Task: estimate the r²SCAN result for Ba2Mg3GaSn4 in P-4m2, no. 115.
Answer: volume 28.8 Å³/atom

Task: estimate the r2SCAN+rVV10 result for Ba6Sb2AsI3 in C2/m.
Answer: volume 43.9 Å³/atom

Q: What does r²SCAN give for HfZr3C3N in R3m, no. 160?
A: The volume is 12.7 Å³/atom.

Q: What does r²SCAN give for Y3Rh3Si2 in Pnma, no. 62?
A: The volume is 19.2 Å³/atom.